cementite-type Pd$_{3}$P, r²SCAN geometry, c < a < b setting by r2SCAN + spin-orbit coupling -> product ρλ of resistivity and mean free path (constant mean free path, along a) 17.2 ×10⁻¹⁶ Ω m², product ρλ of resistivity and mean free path (constant mean free path, along b) 20.2 ×10⁻¹⁶ Ω m², product ρλ of resistivity and mean free path (constant mean free path, along c) 17.3 ×10⁻¹⁶ Ω m², product ρλ of resistivity and mean free path (constant mean free path, from the conductivity's mean over directions) 18.1 ×10⁻¹⁶ Ω m²
TiSi$_{2}$ (space group Fddd), point defect Au$_\text{i}$ by DFT (r2SCAN) (remark: not checked against measurements) -> solution energy (against bulk Au) 3.21 eV
non-crystalline Al$_{2}$O$_{3}$ with 7.2 surface OH groups per square nanometer, reaction Mo(MeCp)(CO)2(NO) → Mo(MeCp)(CO)(NO)* + CO (Mo(MeCp)(CO)2(NO) = dicarbonyl(methylcyclopentadienyl)(nitrosyl)molybdenum) at a full inhibitor layer of acetylacetone (enol) (bound by Hacac + OH* → C5H7O2* + H2O; 3.6 per nm²), at a gas pressure of 10 Pa, in a 1.11 nm² simulation cell by transition-state theory on optB88-vdW//r2SCAN+rVV10 (remark: not checked against measurements; a surface atom is drawn up, over an unknown barrier; an unconfirmed saddle; one patch of a glass that a learned potential made; the slab has a lower form; with estimated vibrations) -> log10 of the rate constant of the reaction from the adsorbed state in s⁻¹ (250 °C) -10.8
amorphous indium-zinc oxide (2:1 In:Zn), O atom (neighbours In at 2.14 Å (which has 4 O), In at 2.16 Å (5 O), In at 2.24 Å (5 O), In at 2.43 Å (6 O); 3.0 Å from the defect) at an O vacancy (charge +1; the missing O was bonded to 3 In; nearest metals In at 1.8 Å, In at 2.3 Å, In at 3.4 Å, In at 3.6 Å and In at 3.7 Å) by LAK on r2SCAN geometries (remark: a learned potential made the glass; it may ionize in a larger cell; this form is never the stable one in HSE06) -> net s spin on the atom (in its PAW sphere) 0.007 electrons, net p spin on the atom (in its PAW sphere) 0.064 electrons
amorphous InGaZnO4 (cooled at 3 K/ps), 14 O atoms (those within 4 Å of the defect) at an O vacancy (charge 0; the missing O was bonded to 3 In; nearest metals In at 1.7 Å, In at 2.1 Å, In at 2.4 Å, Ga at 2.9 Å and Ga at 3.5 Å) by DFT (r2SCAN) (remark: not checked against measurements; a learned potential made the glass) -> mean initial-state O 1s binding-energy shift (relative to the same atoms without the defect) 0.12 eV
the aqueous oxidation of the Si-Si bond of SiH-Si across the dimer of a nine-atom cage cut from Si(100) and capped with H (a cluster model of silicon) by H2O2, 3 further explicit waters, etchant at 1 mol/L, multistep oxidation by ωB97M-V/C-PCM//B3LYP-D4 (remark: this method missed its lab check) -> Gibbs energy of the reactant complex relative to the separated reactants (25 °C) 28.9 kJ/mol, Gibbs energy of the intermediate relative to the separated reactants (with the bond whole, 25 °C) 117.2 kJ/mol, Gibbs energy of the second transition state relative to the separated reactants (Si-O forms, Si-Si breaks and O-O breaks, 25 °C) 127.4 kJ/mol, Gibbs energy of the product complex relative to the separated reactants (25 °C) -443.8 kJ/mol
HfZrO$_{4}$ (space group Pc), point defect Cu$_\text{Hf}$, spin state with total moment 3 μB for defect charge +2 and 4 μB for defect charge +1, metastable form of the defect at charge +1 by DFT (r2SCAN) (remark: the same atoms are lower as another defect; one charge is never the lowest (negative U); a lower electronic state was found; one charge would lose its carrier to a band; such values missed their lab check) -> relaxation energy (charge +1, from the geometry of charge +2) 1.75 eV
gas-phase fragmentation of precursor ion CHF$_{2}$CF$_{2}$CH$_{2}$F⁺ to product ion CHF$_{2}$CF$_{2}$⁺ and neutral CH$_{2}$F, parent molecule: 1,1,2,2,3-pentafluoropropane by ωB97M-V//ωB97X-D3(BJ) (remark: not checked against measurements) -> dissociation energy at 0 K 1.63 eV
wurtzite AlN doped with 4.17% B on the cation sites, film orientation (0001), -3% biaxial strain, Al$_{46}$B$_{2}$N$_{48}$ simulation cell, one quasi-random structure by DFT (r2SCAN) (remark: the same calculation in HSE06 missed its lab check) -> theoretical band gap (counting any defect levels) 5.31 eV
gas-phase formation of MoO$_{2}$ClI and HI from MoO$_{2}$I$_{2}$ and HCl by protonolysis by ωB97M-V//ωB97X-D3(BJ) (remark: this method missed its lab check on activation energies) -> activation enthalpy at 298 K (from separated reactants, singlet path) 60.2 kJ/mol
CuAu-ordered GaAlAs$_{2}$ (space group P$\bar{4}$m2), point defect Gd$_\text{Al}$, ordered alloy by r2SCAN with HSE06 band edges -> only stable charge 0.00 e
cyclo[CH(CH$_{3}$)CH$_{2}$CH$_{2}$CH$_{2}$CH$_{2}$]* → cyclo[C(CH$_{3}$)CH$_{2}$CH$_{2}$CH$_{2}$CH$_{2}$]* + H* on Ru(0001) by rev-vdW-DF2 (remark: this method missed its lab check) -> activation barrier from the adsorbed reactant 0.79 eV, energy of the transition state relative to the gas-phase reactant 0.02 eV
Al$_{3}$Zr (space group Pm$\bar{3}$m), point defect Zr$_\text{i}$ by DFT (r2SCAN) (remark: this method missed its lab check on diffusion in compounds) -> migration barrier 2.00 eV, activation energy of diffusion, formation plus migration (stoichiometric crystal at 300 °C) 5.47 eV
an adatom of Sb on free-standing monolayer 1T-HfSe2 by r2SCAN+rVV10 (remark: depends on the cell's size; such values missed their lab check) -> transition level above valence band (0/-1) 1.08 eV, transition level below conduction band (0/-1) -0.13 eV, transition level relative to the vacuum level (0/-1) -4.81 eV
In-Ga-Zn oxide (amorphous, 3:1:2 metal atomic ratio), Zn atom (bonded to 5 O; to 4 O without the defect; 2.54 Å from the defect) at interstitial H (charge +1; as a hydroxyl; nearest metals In at 2.5 Å, Zn at 2.5 Å, Zn at 2.5 Å, Ga at 2.7 Å and Ga at 3.0 Å) by DFT (r2SCAN) (remark: not checked against measurements; a learned potential made the glass; without the cell's charged background, about 0.2 eV higher per unit of positive charge; with the core hole its sign may differ) -> initial-state Zn 1s binding-energy shift (relative to its element's mean in the defect-free film) 0.13 eV, initial-state Zn 1s binding-energy shift (relative to the same atom without the defect) 0.26 eV
ZnO (space group P6$_{3}$mc), antimony on an oxygen site at an I2-type (0001) stacking fault, charge state -1 by HSE06 on r2SCAN geometries (remark: not checked against measurements) -> segregation energy (on the site nearest the fault plane, negative if bound, from the side of the polar fault on which the guest's energy is lower) -0.146 eV